First-principles data

r2SCAN+rVV10 gives tetragonal LuThBi intermetallic in I4/mmm, no. 139 an energy of formation of -0.52 eV per atom.
DFT-LDA gives B20 RhSi in P213 (compare: structure) a theoretical band gap in LDA of 0.00 eV.
HSE06 hybrid DFT predicts that ZrTi2S6 in P21/m has a theoretical least direct gap of 1.13 eV.
r2SCAN meta-GGA gives CmRhAl in Pnma a density of 10.67 g/cm³, an energy above competing phases of -44 meV/atom, a cohesive energy of 5.14 eV/atom and a states at Fermi level of 0.58 per eV per atom.